Simulation summary

Experimentally, MnPt (P4/mmm) has an ordered moment of 4.3 μB (for Mn, neutron diffraction).
Task: estimate the r2SCAN result for platinum manganese (space group Pmma).
Answer: mean density of states in a window of roughly ±0.4 eV centred on E_F 0.370 states/eV per atom, maximum phonon frequency at Γ (simulation cell) 230.8 1/cm and maximum local spin moment 4.158 μ_B

Task: estimate the HSE06 result for NiPt₃Al₈ (space group Pm-3m).
Answer: mean density of states in a window of roughly ±0.4 eV centred on E_F 0.347 states/eV per atom, Hill shear modulus 45.44 GPa, Hill-averaged Young's modulus 122.5 GPa, maximum phonon frequency at Γ (simulation cell) 334.3 1/cm, E_mix (ref. PtAl₂ and NiAl₂, both Fm-3m) 4.937 meV per atom and ν_VRH 0.348

Task: estimate the PBEsol result for Pb₃Hg₅S₆Se₂ (space group P3m1) (with the lattice vectors of Cd₃Hg₅S₆Se₂).
Answer: mean density of states in a window of roughly ±0.4 eV centred on E_F 0.140 states/eV per atom

Q: What does LDA give for AlB3PNAs2 (space group Cm)?
A: The mean density of states in a window of roughly ±0.4 eV centred on E_F is 0.072 states/eV per atom and the maximum phonon frequency at Γ (simulation cell) is 761.1 1/cm.

Q: What does AM05 give for Ca₂LaInO (space group P4/mmm)?
A: The mean density of states in a window of roughly ±0.4 eV centred on E_F is 0.333 states/eV per atom.

Q: What does LAK give for ZrTiNbN₃ (space group I4mm)?
A: The mean density of states in a window of roughly ±0.4 eV centred on E_F is 0.421 states/eV per atom.

Q: What does r²SCAN-L give for RhPb₂ (space group Fm-3m) (remark: doubtful)?
A: The mean density of states in a window of roughly ±0.4 eV centred on E_F is 0.590 states/eV per atom.

Task: estimate the PBEsol result for Au₃AsSe₄ (space group I-42m).
Answer: mean density of states in a window of roughly ±0.4 eV centred on E_F 0.469 states/eV per atom, Hill shear modulus 11.70 GPa, Hill-averaged Young's modulus 33.24 GPa, single-crystal elastic constant C11 79.99 GPa, single-crystal elastic constant C12 65.27 GPa and single-crystal elastic constant C13 65.98 GPa

Q: What does LDA give for Zr₄Mo₄Al₃Ga (space group Amm2)?
A: The mean density of states in a window of roughly ±0.4 eV centred on E_F is 0.552 states/eV per atom.

Q: What does LAK give for PtAu₃Al₈ (space group Pm-3m) (remark: doubtful)?
A: The mean density of states in a window of roughly ±0.4 eV centred on E_F is 0.376 states/eV per atom and the E_mix (ref. AuAl₂ and PtAl₂, both Fm-3m) is 0.634 meV per atom.

Task: estimate the HSE06 result for LaNiO₃ (space group R-3c).
Answer: mean density of states in a window of roughly ±0.4 eV centred on E_F 0.082 states/eV per atom, spin polarization around the Fermi energy 100 % and maximum local spin moment 1.171 μ_B

Q: What does r2SCAN give for Ag₂HgSnSe₂Te₂ (space group Fmm2)?
A: The mean density of states in a window of roughly ±0.4 eV centred on E_F is 0.119 states/eV per atom.